Calculated properties

gaseous Rh(CH3CH(CH3)O)F5; PBE0-D3(BJ)//ωB97X-D3(BJ) (remark: spin-contaminated; a ground state's spin is unsure; a species has a lower, rearranged form); energy of the quartet relative to the doublet -2.5 kJ/mol